{"formula": "Ag1 Ba2 Na3 Te4", "sg": "#164", "xc": "r2SCAN+rVV10", "magnetic moment [Bohr magnetons per atom]": 0.00}
{"formula": "Sc(SH)S", "sg": "R3m", "xc": "hybrid DFT (HSE06)", "calculated smallest valence-to-conduction band separation at the same k-point [eV]": 3.74}
{"formula": "Al3 F11", "sg": "#14", "xc": "DFT (r2SCAN)", "formation energy [eV per atom]": -3.33}
{"formula": "Ba1 C6", "sg": "#194", "xc": "r2SCAN+rVV10", "bulk modulus [GPa]": 152}
{"formula": "Ti3Mo2Tc2", "sg": "Cmcm", "case": "(171) surface", "xc": "DFT (r2SCAN)", "work function [eV]": 4.55}
{"formula": "C4 Cr1 V3", "sg": "#221", "xc": "DFT (r2SCAN)", "D_calc [g/cm³]": 5.88, "decomposition energy (negative if stable) [meV per atom]": 76, "energy of cohesion [eV per atom]": 6.36, "DOS(EF) [per eV per atom]": 0.39}
{"formula": "C6 Cl6 Cs1 Ge3 Sc6 Ta6", "sg": "#189", "xc": "DFT (r2SCAN)", "D_calc [g/cm³]": 6.55, "decomposition energy (negative if stable) [meV per atom]": 59, "energy of cohesion [eV per atom]": 6.19, "DOS(EF) [per eV per atom]": 0.56}
{"formula": "Tl2Te", "sg": "P-3m1", "xc": "r2SCAN+rVV10", "bulk modulus [GPa]": 23}
{"formula": "Ag6 Au5 B4 Pt19", "sg": "#8", "xc": "DFT (r2SCAN)", "mean atomic volume [Å³/atom]": 15.1}
{"formula": "Al2 C3 Sc2", "sg": "#166", "case": "(01-15)-oriented surface", "xc": "DFT (r2SCAN)", "surface energy γ [J/m²]": 1.66}
{"formula": "Ag3 Sc4 Zn3", "sg": "#123", "case": "(105)-oriented surface", "xc": "DFT (r2SCAN)", "surface energy γ [J/m²]": 1.32}
{"formula": "Li1 Mo1 N2", "sg": "#160", "xc": "DFT (r2SCAN)", "D_calc [g/cm³]": 5.65, "energy of cohesion [eV per atom]": 4.82, "DOS(EF) [per eV per atom]": 0.59}
{"formula": "Zr4O", "sg": "P63/mmc", "case": "face: (0 0 1)", "xc": "r2SCAN, with faces that a learned potential relaxed and DFT didn't", "E_f (5 nm NP, from slabs relaxed by MLIP, not DFT) [eV per atom]": -0.847}
{"formula": "beta-Li3N", "xc": "hybrid DFT (HSE06)", "calculated Eg [eV]": 2.28, "measured": "Li3N (P6/mmm): band gap 2.2 eV (300 K)"}
{"formula": "Hf1 In1 Pt5", "sg": "#123", "xc": "DFT (LDA)", "bulk modulus [GPa]": 207}
{"formula": "MgSeO3·3H2O", "sg": "#198", "xc": "DFT (PBEsol)", "modulus of elasticity in shear [GPa]": 13, "Young's modulus [GPa]": 33}
{"formula": "GeSe2", "sg": "Fdd2", "case": "(110) surface", "xc": "r2SCAN+rVV10", "surface energy γ [J/m²]": 0.35}
{"formula": "wurtzite-derived BeSiN2", "case": "start: r²SCAN", "xc": "GW (G₀W₀@r2SCAN)", "calculated Eg [eV]": 7.41}
{"formula": "Bi1 O7 Y3", "sg": "#63", "xc": "hybrid DFT (HSE06)", "calculated Eg [eV]": 2.88}
{"formula": "As3 Mn5", "sg": "#44", "xc": "DFT (r2SCAN)", "mean atomic volume [Å³/atom]": 19.4}
{"formula": "Ga18 Mg11 S36", "sg": "#1", "xc": "hybrid DFT (HSE06)", "calculated smallest valence-to-conduction band separation at the same k-point [eV]": 3.58, "calculated band gap with SOC [eV]": 3.52, "decomposition energy (negative if stable) [meV per atom]": 40}
{"formula": "Bi1 Li3 Sr2", "sg": "#166", "case": "(20-25)-oriented surface", "xc": "r2SCAN+rVV10", "remark": "perhaps lowered by a distortion", "surface energy γ [J/m²]": 0.52}
{"formula": "Cs2 O6 Po1 Te1", "sg": "#225", "xc": "DFT (r2SCAN)", "calculated smallest valence-to-conduction band separation at the same k-point [eV]": 1.37}
{"formula": "Pt6 Sn1 Te1", "sg": "#107", "xc": "DFT (r2SCAN)", "mean atomic volume [Å³/atom]": 17.5}